Simulation summary

[DFT (r2SCAN)] DyCu2Ge2 (I4/mmm), (103) surface (remark: on (103), next to Dy and Ge): barrier to splitting adsorbed H2 in r2SCAN = 0.73 eV, barrier to splitting gaseous H2 in r2SCAN = 0.546 eV, energy of H2's fragments side by side in r2SCAN = -0.22 eV, transition-state energy for splitting H2 in r2SCAN = 0.55 eV
[DFT (r2SCAN)] (112) Ca₅Ge₃ surface (I4/mcm, tetragonal) (remark: on (112), next to Ca and Ge): barrier to splitting adsorbed H2 in r2SCAN = 0.03 eV, energy of H2's fragments side by side in r2SCAN = -0.86 eV, transition-state energy for splitting H2 in r2SCAN = -0.11 eV
[DFT (r2SCAN)] (001) K₂LiNbO₄ surface (P2₁/c, monoclinic) (remark: on (001), next to K, Nb and O): barrier to splitting adsorbed H2 in r2SCAN = 1.17 eV, barrier to splitting gaseous H2 in r2SCAN = 1.097 eV, transition-state energy for splitting H2 in r2SCAN = 1.10 eV
[DFT (r2SCAN)] (100) Sc₅S₂ surface (C2/c, monoclinic) (remark: on (100), next to Sc): barrier to splitting adsorbed H2 in r2SCAN = 0.00 eV, energy of H2's fragments side by side in r2SCAN = -2.45 eV, transition-state energy for splitting H2 in r2SCAN = -0.15 eV